Computed values

Q: What does PBEsol+DMFT give for Co1 Mn1 Ta2 in P4/mmm?
A: The largest lasting moment of a d shell in the paramagnet is 0.884 μB and the largest instantaneous moment of a d shell is 1.793 μB.

Q: What does hybrid DFT (HSE06) give for Cd1 Hg2 S1 Se2 in Cm?
A: The calculated widest gap near the Fermi level is 0.593 eV and the calculated gap between filled and empty levels is 0.593 eV.

Q: What does hybrid DFT (HSE06) give for Co2 La6 Rh1 in P-31m?
A: The calculated band gap is 0.0 eV.

Q: What does DFT (r2SCAN) give for Cl substituting for Te (site 1 of 2) in La4AsTe3 in I4/mmm (8.33% Cl)?
A: The lattice constant a is 6.392 Å, the lattice constant c is 12.84 Å, the mean distance from the doped site to its 6 nearest neighbours is 3.270 Å and the change in volume per atom is -1.109 %.